formula, symmetry, system, functional, volume [Å³/atom]
Fe2BiSbO8, No. 71, +0.8% uniaxial deformation along [100], r²SCAN+rVV10, 11